Computed values

We ran r2SCAN+rVV10 on the band of the symmetric N-H stretch of hydrogen-bonded NH2 bonded to Si (one mode per cell) at the reacting site after the step N-H* + Hf(NEtMe)4 → N-Hf(NEtMe)3* + HNEtMe on α-cristobalite SiO2(101) with 4.9 NH2 per nm² (1.6 nm² cell) (remark: one of several forms of this termination; the product may have lower forms) and found that its avg. bond length (stretching bonds) is 1.014 Å, its longitudinal Cartesian force constant between the bonded atoms is 40.3 eV/Å² and its H-bond contact distance between H and N is 2.16 Å.
When interstitial Ta in HfO₄Zr [P1̄, #2] (atomically ordered alloy) is calculated with HSE06 hybrid DFT (remark: a lower state may be missing; this method missed its lab check on levels), the zero-phonon line energy E_ZPL for capture of a hole by the defect with charge +3 is 3.03 eV, the E_rel (h⁺ capture at q = +3) is 0.77 eV, the mean energy of the phonons coupled to hole capture by a centre of charge +3 is 72 meV, the lower bound on the HR factor for hole capture at charge +3 is 10.7, the classical barrier for nonradiative hole capture in charge state +3 is 1.65 eV and the PL band maximum ħω_max for radiative capture of a VBM hole in charge state +3 is 2.26 eV.
We ran rev-vdW-DF2 on Al/Ni-terminated NiAl(110) with adsorbed Al(CH₂CHCH₂)I and found that its nearest-neighbour Al_ads–Ni_surf distance is 2.37 Å, its shortest Al(adsorbate)–Al(surface) bond length is 2.85 Å, its nearest-neighbour C_ads–Al_surf distance is 2.45 Å, its nearest-neighbour I_ads–Al_surf distance is 3.19 Å, its maximum C-C bond length within the adsorbate is 1.45 Å and its Al–C bond length in the adsorbate is 2.05 Å.
When antisite disorder in Mo3Al [Pm-3n] (long-range order parameter 0.75, where 1 is ordered and 0 random) is calculated with DFT (PBEsol), the closest Al···Al contact is 2.51 Å, the minimum Al–Mo nearest-neighbor distance is 2.48 Å and the closest Mo···Mo contact is 2.35 Å.
We ran r2SCAN on r2SCAN+rVV10 geometries on the reaction Si-Si + NH3 → Si-NH2 + H-Si of one molecule with one Si-Si bond in hydrogenated amorphous silicon, with 10% H (modelled as H12Si108) (at one 2.49 Å bond picked for a low transition state, with the attacked Si bonded to 4 Si, and the leaving Si to 4 Si at angles of 82°, 111° and 132° to the bond) (remark: barely checked against measurements; a learned potential made the glass; some cells of the glass have a lower form; probably about 0.2 eV too low, to judge by coupled cluster on molecules; the highest of 2 saddles) and found that its saddle-point energy (isolated molecule + pristine glass taken as zero) is 0.79 eV.
When an interstitial Al in OSG (SiCOH) (a quarter of bridging linkages CH₂) (charge state 0, averaged over cells) is calculated with r2SCAN meta-GGA (remark: the glass is a bond-switching model), the QTAIM charge of Al at the start of migration is 1.63 e, the N↑ − N↓ in the initial state of migration is 1 μ_B, the Al nearest-neighbor distance before migration is 1.61 Å and the lattice strain energy of the amorphous network before the migration jump is 4.91 eV.
When the sublimation 1/2 Ti2(OiPr)4Cl4(s) → TiC6Cl2H14O2(g) (P21/c molecular crystal with 2 formula units in the primitive unit cell) is calculated with r2SCAN+rVV10//rev-vdW-DF2 (remark: the same calculation in rev-vdW-DF2 missed its lab check on differences between like compounds), the ΔE_sub (static, no vibrations) is 119.9 kJ/mol and the latent heat of sublimation at 298 K is 114.7 kJ/mol.
When the aqueous half-reaction [Co(OH)3(H2O)3] + H⁺ + e⁻ ⇌ [Co(OH)2(H2O)4] is calculated with PBE0-D3(BJ)/SMD//B3LYP-D4 with 12 explicit outer waters (remark: the method's mean absolute error on like measurements is 0.19 V), the standard potential E° vs. SHE is 1.71 V.
We ran r2SCAN ΔSCF on r2SCAN+rVV10 geometries on an S atom (in CH3O3S; bonded to 3 O and C) of the adsorbed product of the step OH* + MeSO3H → O3SMe* + H2O on hydroxyl-covered wurtzite-type ZnO(0001) bearing 5.6 bridge-bonded OH groups per square nanometer (surface concentration Γ = 0.92 nm⁻²) (remark: its lab check passed, but had no case like this; the slab has an unscreened polarization field; the slab's own field lowers the top's lines by roughly 0.2 eV against the substrate's; the product may have lower forms) and found that its BE(S 2p3/2) relative to E_vac of the surface prior to adsorption (single-line experimental calibration) is 172.52 eV.
We ran HSE06 on r2SCAN+rVV10 geometries on a free-standing (010) film of 6 cation layers cut from polar orthorhombic (Pca21) ZrO2 (polar axis c, with 1 HCl taken up on each face per 27 Å² cell) (remark: not checked against measurements) and found that its surface formation energy (mean of both faces, relative to the crystal and free HCl at 0 K) is 0.63 J/m2, its energy with respect to the bulk monoclinic (P21/c) phase and isolated HCl at 0 K is 239.4 meV per cation, its energy of the parent bulk crystal relative to the bulk monoclinic (P21/c) phase is 62.7 meV per cation and its adsorption energy per HCl relative to the bare film (negative if favorable) is -1.861 eV.
We ran r2SCAN-D4//ωB97X-D3(BJ) on the gas-phase dissociative electron attachment e⁻ + AlMe2(OCH2CF3) → AlMe2⁻ + OCH2CF3 (remark: not checked against measurements) and found that its thermochemical onset at 0 K is 4.20 eV.
When a Ga atom (bonded to 4 O; to 5 O without the defect; 2.24 Å from the defect) at an O vacancy (charge +2; the missing O was bonded to 2 Ga and 3 Zn; nearest metals Zn at 2.1 Å, Ga at 2.2 Å, Zn at 2.4 Å, Zn at 2.4 Å and Ga at 2.8 Å) in amorphous InGaZnO₄ with a low mass density of 5.53 g cm⁻³ is calculated with r2SCAN meta-GGA (remark: such values missed their lab check; a learned potential made the glass; includes a lasting rearrangement of the glass), the ⁷¹Ga QCC (C_Q) is -17.3 MHz and the quadrupolar asymmetry is 0.69.
We ran DD-RSH-CAM on interstitial N in alpha-GeTe [R3m] and found that its nearest-neighbour distance d_NN of N (neighbour: Ge), charge -1 is 1.90 Å and its nearest-neighbour distance d_NN of N (neighbour: Ge), charge -3 is 1.96 Å.
When the gas-phase ion-pair formation e⁻ + Co(NMe2) → Co⁺ + NMe2⁻ + e⁻ is calculated with ωB97M-V//ωB97X-D3(BJ) (remark: not checked against measurements; a ground state's spin is unsure; spin-contaminated), the thermochemical onset at 0 K is 9.21 eV.
When polar o-Hf₀.₅Zr₀.₅O₂ with 25% of the cations replaced by Ti (σ = 0, single SQS configuration, Hf₁₂Zr₁₂Ti₈O₆₄) is calculated with r2SCAN+rVV10, the average dynamical charge of Ti, Born (transverse) is 5.32 e, the average dynamical charge of Hf, Born (transverse) is 5.35 e, the average dynamical charge of Zr, Born (transverse) is 5.42 e and the average dynamical charge of O, Born (transverse) is -2.68 e.
We ran RPBE//rev-vdW-DF2 on the reaction SiH3OH* → SiH2OH* + H* on Ru(10-11) (remark: it probably has a faster way to split; no saddle, as the path falls straight to the products; a reactant or product has no intact minimum; further bonds break past the saddle) and found that its top of the proposed energy profile, with the gas-phase reactant as the zero of energy is -1.78 eV.
When AlRe₂ [I4/mmm, #139] (Re-rich by 0.2 at.%) is calculated with PBEsol + transition-state theory with r2SCAN vibrations (remark: the same calculation in r2SCAN missed its lab check on diffusion in compounds; a lower path may exist), the Arrhenius activation energy of the c-axis mass-transport diffusion coefficient of Re (not the tracer coefficient) at 300 °C is 6.51 eV, the log10 of the mass-transport (non-tracer) diffusion coefficient of Re along the c axis in cm²/s at 100 °C is -88.4, the log10 of the mass-transport (non-tracer) diffusion coefficient of Re along the c axis in cm²/s at 300 °C is -58.0 and the log10 of the mass-transport (non-tracer) diffusion coefficient of Re along the c axis in cm²/s at 400 °C is -49.4.
We ran LAK ΔSCF on r2SCAN geometries on a Zn atom (with a share of the trapped electrons; neighbours O at 1.99, 1.99 and 2.04 Å; nearest metal Ga at 2.41 Å; 4.89 Å from the defect) at an O vacancy holding one H (charge -1; as H on metal; the missing O was bonded to 1 Ga and 2 Zn; nearest metals Zn at 1.8 Å, Zn at 2.1 Å, Zn at 2.7 Å, Zn at 2.7 Å and Ga at 2.9 Å) in amorphous gallium zinc oxide with an atomic Ga:Zn ratio of 1:5 (remark: not checked against measurements; a learned potential made the glass; metals trap two of the electrons, and in HSE06 such forms are almost never as stable as charge +1; without the cell's charged background, about 0.2 eV higher per unit of positive charge) and found that its E_B(Zn 2p) − ⟨E_B(Zn 2p, defect-free film)⟩ is 0.01 eV.
We ran PBE0-D3(BJ) on gaseous [AlH2F]2 and found that its electric dipole moment is 0.01 D, its highest occupied molecular orbital eigenvalue, ε_HOMO is -8.61 eV, its calculated HOMO-LUMO energy gap is 7.74 eV, its ZPE is 90.9 kJ/mol, its standard entropy S° at 298 K is 308 J/(mol K) and its strongest infrared absorption peak, harmonic wavenumber is 722 cm^-1.
We ran r2SCAN meta-GGA on an O atom (bonded to 1 In and 2 Ga; 3.37 Å from the defect) at an O vacancy (charge 0; the missing O was bonded to 2 In and 1 Ga; nearest metals Ga at 1.6 Å, In at 1.9 Å, In at 2.4 Å, Ga at 3.0 Å and Ga at 3.4 Å) in amorphous indium gallium oxide with an atomic In:Ga ratio of 1:2 (remark: such values missed their lab check; a learned potential made the glass) and found that its electric quadrupole coupling constant C_Q of the O-17 nucleus is 5.47 MHz and its quadrupolar asymmetry is 0.78.
When atomic O adsorbed on bare Cu(110) (coverage 0.93 per nm²) is calculated with vdW-DF2, the shortest interfacial O-Cu bond, adsorbate O to substrate Cu is 2.07 Å.
We ran r2SCAN+rVV10 on a single Cu adatom at a close-packed step of Mo(110) (remark: this method missed its lab check on metal adatoms; the slab's magnetism may be an artefact) and found that its adatom binding energy at the foot of the step, relative to the free atom (negative if bound) is -4.301 eV.
We ran binary-encounter-Bethe (BEB) theory on Hartree-Fock orbitals with an ωB97M-V threshold on gaseous ClNO (name: nitrosyl chloride) (remark: not checked against measurements) and found that its total electron impact ionisation cross-section at 100 eV is 5.81 Å², its total electron impact ionisation cross-section at 200 eV is 4.77 Å², its total electron impact ionisation cross-section at 500 eV is 2.88 Å² and its total electron impact ionisation cross-section at 1000 eV is 1.77 Å².
We ran r2SCAN-D4//ωB97X-D3(BJ) on gaseous BiPh (name: phenylbismuth) (remark: the singlet is spin-contaminated, so the true gap is probably about twice this) and found that its singlet–triplet electronic energy gap (E_S − E_T) is 0.30 eV.
When IrH(CO)₃* → Ir(CO)₃* + H* on Al/Ir-terminated IrAl(110) is calculated with RPBE//rev-vdW-DF2, the activation barrier relative to the adsorbed reactant is 0.03 eV.
When the elementary step SiClCH₃* → CH₃* + SiCl* on Ni-terminated δ-phase Ni₂Si(100) (b < a < c setting) is calculated with RPBE//rev-vdW-DF2 (remark: not checked against measurements), the reaction energy with each species adsorbed separately is 0.26 eV.
We ran DFT-LDA on polar orthorhombic (Pca21) HfO2 with uncompensated vacancies on 4.69% of the O sites (stress-free, Hf32O61 cell) (remark: not checked against measurements) and found that its unit-cell edge length a is 5.184 Å, its b-axis lattice constant is 4.971 Å and its unit-cell dimension along the c axis is 4.964 Å.
We ran harmonic transition-state theory on optB88-vdW//rev-vdW-DF2 on CH₃C(CH)O_ads → CH₂C(CH)O_ads + H_ads on silicon-terminated NiSi₂(111) (remark: the same calculation in rev-vdW-DF2 missed its lab check on barriers) and found that its log10(k_f/s⁻¹) at 200 °C is 1.3, its log10(k_f/s⁻¹) at 300 °C is 3.2, its log10(k_f/s⁻¹) at 400 °C is 4.5 and its log10 of the reverse rate coefficient in s⁻¹ per surface site at 300 °C, for unit coverages of the reacting species is 9.3.
When rock-salt MgO with 1 Be for Mg in 16 formula units ((111) film at +1% biaxial strain, space group Cm, pseudocubic axes a ≤ b ≤ c) is calculated with r2SCAN+rVV10 (remark: not checked against measurements; includes local shifts around the defects), the average polar displacement of Mg along a is 0.018 Å, the average b-axis polar displacement of magnesium atoms is 0.019 Å, the polar displacement parallel to c averaged over magnesium sites is 0.019 Å and the point-charge polarization with formal ionic charges is 12.0 μC cm⁻².
When the gas-phase dissociative ionization e⁻ + BH3(OMe2) → BH3 + Me2O⁺ + 2 e⁻ is calculated with CCSD(T)//ωB97X-D3(BJ) (remark: not checked against measurements), the thermochemical onset at 0 K is 10.71 eV.
We ran ωB97M-V//ωB97X-D3(BJ) on the gas-phase dissociative electron attachment e⁻ + SnHI3 → SnI3 + H⁻ (remark: not checked against measurements) and found that its thermochemical onset at 0 K is 1.93 eV.
We ran HSE06 ΔSCF on r2SCAN+rVV10 geometries on a surface Hf atom (bonded to 6 O, and to Cl of the adsorbate; 1.9 Å below the adsorbate-free surface's top heavy atom) beside intact adsorbed Cl2 on hydroxylated monoclinic HfO2(-111), with 2.3 terminal OH and 2.3 bridging OH per nm² (coverage 0.76 per nm²) (remark: its lab check passed, but had no case like this; less sure for a transition metal in a compound) and found that its Hf 4f7/2 CLS relative to the substrate component is 0.23 eV.